Computed values

Compound  Symmetry  Case  Functional  Result  experiment
In2ZnLaMg  I-4m2  -  r2SCAN+SOC  electronic DOS in a window of about ±0.2 eV centered on the Fermi energy 0.273 states/eV per atom  -
Hf3NbC2N2  Cmmm  -  PET-OMat-S (machine-learned potential)  minimum optical phonon frequency ω_min at the Γ point (imaginary modes negative) 78.41 1/cm  -
Al3Zn2Mg  Cmmm  -  DFT-PBEsol  minimum optical phonon frequency ω_min at the Γ point (imaginary modes negative) 89.75 1/cm  -
AlAuNb4C2  P-6m2  -  PET-MAD-S 1.6 (machine-learned potential)  minimum optical phonon frequency ω_min at the Γ point (imaginary modes negative) 68.63 1/cm  -
Cu4Al2Ca  I4/mmm  on the lattice of CaMg2Cu4  r2SCAN-L  electronic DOS in a window of about ±0.2 eV centered on the Fermi energy 0.336 states/eV per atom  -
AuKF4  I4/mcm  -  DFT-r2SCAN  calculated smallest valence-to-conduction band gap at the same k-point 2.941 eV  -
C  Fd-3m  -2.4% biaxial strain in the (110) plane  DFT-HSE06  calculated smallest valence-to-conduction band gap at the same k-point 6.653 eV  unstrained C (diamond, Fd-3m): smallest direct gap 7.3 eV (Γ25'v to Γ15c)
CuNb2Si2  Immm  -  DFT-PBEsol  electronic DOS in a window of about ±0.2 eV centered on the Fermi energy 0.449 states/eV per atom; Hill shear modulus 109.9 GPa; polycrystalline Young's modulus (Hill) 278.3 GPa; polarization-averaged intraband plasma energy 4.124 eV; direction-averaged ρλ 14.08 10⁻¹⁶ Ω m²; ν_H 0.267  -